CsCl-type cobalt monosilicide [Pm-3m], point defect Pd_Co, 1 in 16 / PBEsol (remark: doubtful) / net spin moment of the cell 6.718 μB
CrFe₅Ni₆ [C2/m] / PBEsol (remark: doubtful) / magnetic moment 1.1 μB/atom
Ca₂CdI₆ [P-31m], neutral point defect Caᵢ, 27-atom cell, from the pure elements / MACE-MPA-0+D3(BJ) (machine-learned potential) / formation energy -1.2 eV
Mg₂CuGaSe₄ [I-42m] / r²SCAN / lattice constant a 5.778 Å / lattice constant c 11.51 Å
Pd₆Ge₂As(10-10) surface [P-62m], 11.9 Å film / r²SCAN / density of states within about 0.2 eV of the Fermi level 0.280 states/eV per atom
CoIn₆Bi₂ [P-62m] / vdW-DF3-opt1 / density of states within about 0.2 eV of the Fermi level 0.588 states/eV per atom
Ba₂Sr₂Pd [P4/mmm], neutral point defect Nᵢ, 30-atom cell, from the pure elements / HSE06 (remark: doubtful: it includes the strain energy of another functional's geometry) / formation energy -0.9 eV
LaMoN3 [P21/m] / PBEsol / volume 17 Å³/atom
Zr₃Pt₃ZnAl₂, (010)-oriented slab, about 12 Å thick ({10-10} on the underlying hexagonal axes), with Cu for the outermost Pt / PBEsol / mean distance to the nearest neighbour 2.612 Å / height between the outermost atoms 10.45 Å / distance from a replaced site to the nearest atom of the rest of the film 2.569 Å
B20 manganese monogermanide / r²SCAN (remark: doubtful) / volume 14 Å³/atom
chalcopyrite copper aluminum sulfide, point defect Sb_Cu, 1 in 10 / r²SCAN / lattice constant a 5.356 Å / lattice constant c 10.56 Å / change in volume per atom 3.157 %
alpha-lithia, point defect Cd_Li, 1 in 32 / r²SCAN / net spin moment of the cell 1 μB / largest spin moment on one atom 0.127 μB
Ti6BP2 [P-62m], neutral H interstitial, 27-atom cell, from the pure elements / TM (remark: doubtful: it includes the strain energy of another functional's geometry) / formation energy -0.2 eV
LaPd6Si4 [P-6m2], Ga substituting for Si (9-fold site), 1 in 12 / HSE12s / density of states within about 0.4 eV of the Fermi level 0.355 states/eV per atom
In₃As₂Sb(110) surface [Cmc2₁], 8.6 Å film / LDA / calculated smallest direct gap 0.942 eV
Co2AuCu3Sn6 [P312], (11-20) surface, 7.0 Å film / LDA / work function 4.4 eV
NbW₃Se₄Te₄ [Pm], neutral point defect Nb_Te (site 2 of 4), 24-atom cell, from the pure elements / r²SCAN (remark: doubtful: it includes the strain energy of another functional's geometry) / formation energy 2.5 eV
Hf2RuAu6 [C2/m], (001) surface, 18.5 Å film / LDA / work function 4.6 eV
niobium diselenide [P6₃/mmc] / r2SCAN+D3(BJ) / density of states within about 0.4 eV of the Fermi level 0.596 states/eV per atom
YCuOSe(100) surface [P4/nmm], 7.7 Å film / r2SCAN+D3(BJ)-ATM / ionization potential 3.7 eV
Sn₅Ge₄Si₃ [P3m1], point defect Mn_Si (next to 3 Ge and 1 Sn), 1 in 9 / HSE06 / calculated gap between filled and empty levels 0.000 eV / largest spin moment on one atom 4.353 μB
FeCo₂Pt [P4/mmm] / r²SCAN / density of states within about 0.4 eV of the Fermi level 0.715 states/eV per atom / spin polarisation near the Fermi level -62.86 % / largest spin moment on one atom 3.069 μB
Zr₄Ru(110) surface [I4/m], 11.0 Å film / HSEsol / calculated band gap 0.0 eV
Mn₆Fe₆Co₂Ni [Cm] / HSE06 / density of states within about 0.4 eV of the Fermi level 0.942 states/eV per atom
ordered W₀.₂₅Mo₀.₇₅S₀.₂₅Se₁.₇₅ [P3m1], neutral point defect Mo_Se (site 3 of 7), 36-atom cell / rVV10 / calculated gap between filled and empty levels 0.000 eV
Ti3Ru3Ir2PtSn3 [Imm2] / r2SCAN+D3(BJ)-ATM / volume 16 Å³/atom
HgGeF₆ [R-3], point defect Zn_Hg, 1 in 4 / r²SCAN / lattice constant a 5.063 Å / lattice constant c 14.07 Å / mean distance from the doped site to its 6 nearest neighbours 2.069 Å / change in volume per atom -2.901 %
IrNi [R-3m] / r²SCAN / density of states within about 0.2 eV of the Fermi level 1.330 states/eV per atom / mean Fermi velocity 3.936 10⁵ m/s
BaMgCu₂(11-20) surface [P6₃/mmc], 9.0 Å film / optB88-vdW / work function 3.1 eV
α-AgGaO2 [R-3m], Ge substituting for O, 1 in 14 / rSCAN (remark: doubtful: it includes the strain energy of another functional's geometry) / substitution energy 7.1 eV
CsHg₂TlTe₄ [I222] / r²SCAN / volume 42 Å³/atom
Ag2In5Sn [Cm], (010) surface, 4.8 Å film / r²SCAN (remark: doubtful) / density of states within about 0.2 eV of the Fermi level 0.376 states/eV per atom